Calculations on RbSn (space group I4_1/acd, no. 142) (temperature: 600, doping: 19) with r2SCAN's bands with HSE06's correction to the gap (with spin-orbit coupling) yield a theoretical band gap with spin-orbit coupling, negative for an overlap of 1.23 eV.